Simulation summary

Crystal & Symmetry & Case & Theory & Result & experimental value \\
\hline
NiAs-type SnIr & P63/mmc & - & r²SCAN & lattice parameter a 3.993 Å; cell length c 5.642 Å; calculated density 13.25 g/cm^3; average nearest-neighbor distance ⟨dNN⟩ 2.703 Å & a = 3.988, c = 5.567 Å (NiAs type, 298 K) \\
hexagonal TlNaSe2 & P-6m2 & - & r²SCAN & lattice parameter a 4.701 Å; cell length c 6.113 Å; calculated density 5.469 g/cm^3; average nearest-neighbor distance ⟨dNN⟩ 2.794 Å & - \\
GaTaO4 & Cmmm & +1% uniaxial strain along [100] & r²SCAN & lattice parameter a 6.550 Å; b lattice parameter 6.672 Å; cell length c 3.027 Å; calculated density 7.899 g/cm^3; average nearest-neighbor distance ⟨dNN⟩ 1.989 Å; shortest Ta–neighbor distance in the first coordination shell 1.987 Å & - \\
rhombohedral AlGaSb2 & R3m & - & r²SCAN & lattice parameter a 4.357 Å; cell length c 21.33 Å; calculated density 4.834 g/cm^3; average nearest-neighbor distance ⟨dNN⟩ 2.664 Å; shortest Ga–neighbor distance in the first coordination shell 2.660 Å; first-shell Ga bond distance (max.) 2.666 Å & - \\
AlGaSSe2 & Cm & - & r2SCAN+D3(BJ) & lattice parameter a 6.401 Å; b lattice parameter 3.697 Å; cell length c 9.462 Å; calculated density 4.365 g/cm^3; average nearest-neighbor distance ⟨dNN⟩ 2.362 Å; mean S NN distance 2.221 Å & - \\
TiNbO4 & Cmmm & - & r²SCAN & lattice parameter a 6.632 Å; b lattice parameter 6.769 Å; cell length c 2.969 Å; calculated density 5.102 g/cm^3; average nearest-neighbor distance ⟨dNN⟩ 1.985 Å & - \\
beta-SeO2 & Pmc21 & -0.8% biaxial strain in the (001) plane & r2SCAN+D3(BJ) & lattice parameter a 5.048 Å; b lattice parameter 4.464 Å; cell length c 7.482 Å; calculated density 4.372 g/cm^3; average nearest-neighbor distance ⟨dNN⟩ 1.684 Å; shortest O–neighbor distance in the first coordination shell 1.624 Å & unstrained SeO2 (selenolite, tetragonal, P42/mbc): density = 4.161 g/cm³ (299 K, X-ray diffraction) \\
triclinic AuZrCl6 & P-1 & (010) biaxial strain, ε = -3% & r2SCAN+D3(BJ) & lattice parameter a 5.816 Å; b lattice parameter 6.537 Å; cell length c 6.418 Å; calculated density 4.273 g/cm^3; average nearest-neighbor distance ⟨dNN⟩ 2.407 Å; shortest Au–neighbor distance in the first coordination shell 2.408 Å & - \\